Simulation summary

Formula  Space group  Method  Atomic volume [A^3/atom]
ordered Sn₀.₂₅Ge₀.₇₅  R3m  r2SCAN  25.8